{"formula": "ZrCoNiSi2", "sg": "I-4m2", "case": "-1% uniaxial strain along [001]", "xc": "HISS", "calculated band gap [eV]": 0.0}
{"formula": "BaCaSe₂O₆", "sg": "R3̄", "xc": "HSE06", "calculated band gap [eV]": 5.8}
{"formula": "HfTiMoNi", "sg": "P4mm", "xc": "HSE06", "calculated band gap [eV]": 0.0}
{"formula": "Na₂InAsIBr₅", "sg": "P1", "xc": "HSE06", "calculated band gap [eV]": 1.9}
{"formula": "NbMo₄Pt₂Al", "sg": "P4̄m2", "case": "in the NbMo₄Pt₂Cu lattice", "xc": "HSE06", "calculated band gap [eV]": 0.0}
{"formula": "HfSnO₄", "sg": "I4₁/amd", "xc": "r²SCAN", "calculated band gap [eV]": 3.1}
{"formula": "MgPt₂Ni", "sg": "Cmmm", "case": "under +6.75% shear between [010] and [100]", "xc": "PBEsol", "calculated band gap [eV]": 0.0}
{"formula": "CrAu₅", "sg": "Cmmm", "case": "in the WAu₅ lattice", "xc": "PBEsol", "calculated band gap [eV]": 0.0}
{"formula": "Na2CuAg3Cl6", "sg": "C2", "xc": "B3PW91", "calculated band gap [eV]": 3.1}
{"formula": "La2SeSHF", "sg": "P3m1", "case": "1 + 1 superlattice", "xc": "HSE06", "calculated band gap [eV]": 2.8}
{"formula": "Ta4Te5Se3", "sg": "Cm", "xc": "HSE06+D3(BJ)", "calculated band gap [eV]": 0.0}
{"formula": "BaPd2Al3", "sg": "P6/mmm", "case": "on the lattice of BaCu2Al3", "xc": "HSE06", "calculated band gap [eV]": 0.0}
{"formula": "Nb₆Mo₄CoRu", "sg": "I4/mmm", "xc": "HSE06", "calculated band gap [eV]": 0.0}
{"formula": "MgZn4SeTe4", "sg": "Imm2", "case": "on the lattice of CdZn4SeTe4", "xc": "DD-r2SCANH+SOC", "calculated band gap [eV]": 2.4}
{"formula": "MgTaN2", "sg": "R-3m", "xc": "HSE06", "calculated band gap [eV]": 0.0}
{"formula": "Ga5NP3As", "sg": "R3m", "xc": "LDA", "calculated band gap [eV]": 0.0}